DFT results

1. the reaction Nb(CH3)3Cl2* → Nb(CH3)3Cl* + Cl* on Si-terminated NbSi2(10-12) precovered with 9.8 H per nm², 1.53 nm² cell: harmonic transition-state theory on RPBE//rev-vdW-DF2 (remark: the saddle has no imaginary mode on a rigid slab; the surface itself rearranges; the layer rearranges into a higher form than its reference, and a lower one may exist; may be too fast, as any rise to the separated fragments isn't counted) log10(sr) at 300 °C, with sr the reactive sticking coefficient without blocking by the layer -22.9
2. bare Au(111) surface, ordered monolayer of the thiol C6H5F9S (R-SH → RS* + ½ H2, R = 1H,1H,2H,2H-perfluorohexyl): r²SCAN+rVV10 on rev-vdW-DF2 geometries (remark: not checked against measurements; without the metal adatoms that real thiolates bind; without the herringbone reconstruction; a small difference, which magnifies errors) reaction energy per additional molecule as coverage goes from 2.29 to 2.75 nm⁻² (negative if favourable) -0.8 eV, reaction energy per additional molecule as coverage goes from 2.75 to 3.43 nm⁻² (negative if favourable) -1.1 eV
3. amorphous InZnO_x (In/Zn = 1/3), Zn atom (bonded to 3 O and 1 H; to 4 O without the defect; 1.90 Å from the defect) at an O vacancy holding one H (charge +1; as H on metal; the missing O was bonded to 4 Zn; nearest metals Zn at 1.9 Å, Zn at 2.0 Å, Zn at 2.0 Å, Zn at 3.0 Å and Zn at 3.5 Å): r2SCAN meta-GGA (remark: not checked against measurements; a learned potential made the glass; without the cell's charged background, about 0.2 eV higher per unit of positive charge; with the core hole its sign may differ) initial-state Zn 1s core-level shift (CLS) from the mean Zn binding energy in the defect-free film 0.76 eV, ΔEB(Zn 1s, initial state) with respect to the same site in the defect-free cell 0.78 eV
4. a single Fe adatom at a close-packed step of Ta(110): transition-state theory on r²SCAN+rVV10 with PBEsol's prefactor (remark: this method missed its lab check on barriers; the slab's magnetism may be an artefact) jump rate per path over the step edge to the lower terrace at 25 °C 5e-09 s⁻¹, jump rate per path over the step edge to the lower terrace at 100 °C 8e-05 s⁻¹, jump rate per path over the step edge to the lower terrace at 250 °C 4.9 s⁻¹, jump rate per path over the step edge to the lower terrace at 400 °C 2200 s⁻¹